DFT-r2SCAN predicts that orthorhombic TiTaMo<sub>4</sub> in Cmmm, No. 65 has a G-modulus of 106 GPa and an E of 275 GPa.
DFT-PBEsol predicts that Hf5Ge2B8 in P-6m2 has a magnetic moment of 0.00 μB/atom.
DFT-r2SCAN gives the (001) facet of orthorhombic YbRhGaGe in Pnma, No. 62 a r²SCAN adsorption energy E<sub>ads</sub> of molecularly adsorbed H<sub>2</sub> of -0.16 eV.
DFT-r2SCAN gives trigonal FeSi<sub>14</sub>H<sub>12</sub> in P3, No. 143 a heat of formation of 0.12 eV atom⁻¹.
r2SCAN+U gives Sr7Cu16SnO24 in Pmm2 a magnetic moment of 0.00 μB/atom.
r2SCAN, with faces that a learned potential relaxed and DFT didn't gives cubic Zr<sub>3</sub>SnC in Pm-3m, No. 221 an energy of formation of a 5 nm nanocrystal based on surface slabs optimised with an ML potential instead of DFT of -0.341 eV atom⁻¹.
DFT-r2SCAN gives orthorhombic W<sub>5</sub>Al<sub>2</sub>B<sub>4</sub> in Immm, No. 71 a G-modulus of 177 GPa and an E of 440 GPa.
r2SCAN+rVV10 gives orthorhombic Rh<sub>5</sub>CuIn<sub>4</sub>Ga<sub>2</sub> in Pmmn, No. 59 a calculated density of 10.54 g/cm3, a ΔE vs. competing phases of 85 meV/atom, an E<sub>coh</sub> per atom of 4.59 eV atom⁻¹ and a Fermi-level density of states of 0.47 per eV per atom.
a hydrogen-like model (on r2SCAN's band mass) predicts that a hydrogen interstitial defect (H<sub>i</sub>) in thenardite-type cadmium orthosilicate (remark: a hydrogen-like estimate) has a donor CTL below the CB minimum of 0.04 eV and a depth of the deepest CTL from the closest band edge of 0.04 eV.
r2SCAN+rVV10 gives Ir2N in P63/mmc a cell volume per atom of 11.8 Å³ per atom.
DFT-HSE06 predicts that monoclinic K<sub>3</sub>NaMg<sub>6</sub>Sn<sub>2</sub>O<sub>12</sub> in C2/m, No. 12 has a calculated smallest valence-to-conduction band separation at the same k-point of 5.13 eV.
the study of a defect (r2SCAN+rVV10, against HSE06's band edges, with one trapped carrier's self-interaction removed) predicts that an arsenic atom occupying a selenium lattice site (As<sub>Se</sub>) in orthorhombic Be<sub>3</sub>Se<sub>2</sub>S in Cmc2<sub>1</sub>, No. 36 has an E<sub>form</sub> (mid-gap Fermi level, growth conditions favoring the defect) of 0.25 eV.
DFT-r2SCAN predicts that ScCoPtGa in F-43m has a cell volume per atom of 14.9 Å³ per atom.
RPBE gives the (100) facet of orthorhombic In<sub>3</sub>N in Imm2, No. 44 a DFT-RPBE adsorption energy E<sub>ads</sub> of O of 0.61 eV, a RPBE E<sub>ad</sub>(CO) of -0.01 eV and an E<sub>ads</sub>(O) − E<sub>ads</sub>(CO) (RPBE) of 0.63 eV.
r2SCAN+U+rVV10 gives monoclinic Cu<sub>6</sub>Al<sub>7</sub>GeO<sub>15</sub>(OH) in Pm, No. 6 a compression modulus of 119 GPa.
the study of doping limits (r2SCAN, against HSE06's band edges) gives Li4BaAs2 in R-3m an upper limit of the Fermi level under n-type doping, measured down from the CBM of -0.80 eV.
r2SCAN+rVV10 predicts that orthorhombic CsBa<sub>24</sub>O<sub>24</sub> in Cmmm, No. 65 has a cell volume per atom of 26.2 Å³ per atom.
DFT-HSE06 gives monoclinic Sc<sub>2</sub>O<sub>2</sub>Te in P2<sub>1</sub>/m, No. 11 a calculated energy gap of 1.81 eV.
DFT-r2SCAN predicts that InHf4S8 in R-3m has a G-modulus of 20 GPa and an E of 47 GPa.
DFT-r2SCAN predicts that the (110) facet of orthorhombic TiW<sub>2</sub>B<sub>4</sub> in Pmma, No. 51 has a γ<sub>surf</sub> of 2.74 J m⁻².
DFT-HSE06 predicts that triclinic In<sub>2</sub>AsO<sub>4</sub>I in P-1, No. 2 has a calculated smallest valence-to-conduction band separation at the same k-point of 3.01 eV and a calculated E<sub>g</sub> (with SOC) of 2.93 eV.
DFT-r2SCAN gives the (101) facet of triclinic GdHg<sub>16</sub>Be<sub>3</sub>PSe<sub>19</sub> in P1, No. 1 a γ<sub>surf</sub> of 0.24 J m⁻².
DFT-r2SCAN predicts that triclinic Lu<sub>8</sub>Si<sub>4</sub>O<sub>19</sub>(O<sub>2</sub>) in P1, No. 1 has a calculated density of 7.35 g/cm3, a ΔE vs. competing phases of 44 meV/atom and an E<sub>coh</sub> per atom of 6.89 eV atom⁻¹.
DFT-r2SCAN gives monoclinic Lu<sub>4</sub>Si<sub>9</sub>O<sub>3</sub>N<sub>14</sub> in Cm, No. 8 a compression modulus of 178 GPa.